Simulation summary

PBEsol on HSE06 geometries predicts that the Zn_{Al}-V_{N} complex in w-aluminium nitride (charge +1, spin 1/2, about Cs symmetry, nucleus: Al with 4 N at 1.87 to 1.92 Å, 2.99 Å from the atom with the most spin, mean of 2 alike) (remark: rough, as it's sensitive to the k-mesh; the isotropic part lacks core polarization) has an isotropic ²⁷Al hyperfine coupling a of 12.1 MHz and an axial ²⁷Al hyperfine coupling b (A∥ = a + 2b) of 0.66 MHz.
r²SCAN on HSE06 geometries predicts that the Hf_{Al}-H_{i} complex in α-aluminum(III) oxide (charge +1, spin 1/2, about C1 symmetry, nucleus: Al with 6 O at 1.89 to 1.93 Å and 1 H at 1.93 Å, 1.93 Å from the atom with the most spin) (remark: this charge is never the stable one; the isotropic part lacks core polarization) has an isotropic ²⁷Al hyperfine coupling a of -16.5 MHz and an axial ²⁷Al hyperfine coupling b (A∥ = a + 2b) of 0.65 MHz.